Task: estimate the LAK on r2SCAN geometries result for an O atom (bonded to 2 Ga and 1 Zn at 1.83 to 2.07 Å) in amorphous InGaZnO4 of low density (4.75 g/cm³) (defect-free, quenched sample 6) (remark: such values missed their lab check; a learned potential made the glass).
Answer: ¹⁷O NMR quadrupolar coupling parameter C_Q -4.59 MHz

Q: What does CCSD(T)//ωB97X-D3(BJ) give for the gas-phase dissociative ionization e⁻ + ZnCl(NEtMe) → Zn(NEtMe) + Cl⁺ + 2 e⁻ (remark: not checked against measurements)?
A: The thermochemical threshold Eth(0 K) is 17.60 eV.

Task: estimate the r²SCAN result for wurtzite AlN with 8.33% Mg and 8.33% Si on the cation sublattice ((0001) film at -2% biaxial strain, one quasi-random Al40Mg4Si4N48 cell, single domain) (remark: not checked against measurements).
Answer: elastic tensor component C11 429 GPa, elastic tensor component C12 164 GPa, elastic tensor component C13 107 GPa, elastic tensor component C33 418 GPa and elastic tensor component C44 110 GPa

Q: What does B3LYP-D4/C-PCM give for the aqueous-phase hydrolysis of the Ga-P linkage by H₃O⁺ in the Ga(OH)₂(H₂O)-PH₂ cluster representing GaP (1 further explicit water, etchant at 1 mol/L, hydrolysis) (remark: this method missed its lab check; the metal has fewer neighbors than in many solids, so may react far more easily than its film; the metal may hold too few waters; with so few waters the separated reactants lie too high, so the etchant seems too reactive; ωB97M-V's barriers on metals are below measured ones)?
A: The Gibbs free energy increase at 25 °C between the two points that define the ωB97M-V barrier is 58.2 kJ/mol.

Task: estimate the DFT-LDA result for anatase TiO2 with 1 Hf for Ti in 8 formula units ((001) film at 0% biaxial strain, space group P-42m, the ideal anatase cell's axes a ≤ b, single domain at 0 K and fixed strain) (remark: the same calculation in r2SCAN+rVV10 missed its lab check).
Answer: ⟨εs⟩ 48.4, out-of-plane ε(0) 24.6, εs along a 60.3, b-axis static k value 60.3 and static permittivity εc 24.6

Task: estimate the RPBE on r2SCAN geometries result for vacancy-assisted Co migration in WC (P-6m2, no. 187) (on W's site, paired with a vacancy of W, rich limits set by the pure elements or spontaneous vacancies, ignoring other compounds) (remark: the same calculation in r2SCAN missed its lab check; diffusion in real samples may be far faster).
Answer: Ea for diffusion, equilibrium cv, W-rich 9.10 eV and Ea for diffusion, equilibrium cv, C-rich 8.69 eV

Task: estimate the HSE result for Zr at an interstitial site in c-Si (charge +1, spin 3/2, about Td symmetry, nucleus: Si with 4 Si at 2.35 to 2.36 Å, 5.96 Å from the atom with the most spin, mean of 12 alike).
Answer: atomic spin population (Voronoi partitioning) 0.006 electrons, Ns↑ − Ns↓ in the atom's PAW sphere 0.001 electrons and site-projected net spin of p character (PAW sphere) 0.002 electrons

Q: What does rev-vdW-DF2 give for the reaction Ru(chd)(CO)3* → Ru(chd)(CO)2* + CO* on Ru(0001) precovered with 5.0 O per nm² (1.59 nm² cell, chd: 1,3-cyclohexadiene) (remark: this method missed its lab check on clean surfaces' barriers)?
A: The activation energy from the adsorbed reactant is 0.20 eV, the Ea,app (from the gas-phase reactant) is -2.80 eV and the ETS(covered) − ETS(clean), both relative to the gas phase is 0.73 eV.